compound & space group & system & functional & remark & result \\
\hline
Fr1 O4 Rb1 & C2/m & - & r2SCAN & - & DOS within ~0.2 eV of EF 1.953 states/eV per atom \\
Bi1 Cs1 Na2 & R-3m & neutral bismuth on the sodium site, 32-atom cell, chemical potentials of the pure elements & HSE06 & doubtful: it includes the strain energy of another functional's geometry & formation energy 0.8 eV \\